DFT (r2SCAN) run on In₄GaBi [P4/mmm, #123] finished: per-atom electron population of the occupied Ga(4p) states = 1.7, centre of gravity of the occupied Ga 4p states with respect to the Fermi energy = -3.53 eV, per-atom electron population of the occupied Bi(6s) states = 1.8, centre of gravity of the occupied Bi 6s states with respect to the Fermi energy = -10.65 eV, per-atom electron population of the occupied Bi(6p) states = 3.0, centre of gravity of the occupied Bi 6p states with respect to the Fermi energy = -2.77 eV
DFT (r2SCAN) run on Y2Ir3PtAl4 [P-4m2] finished: atomic volume = 18 Å³ per atom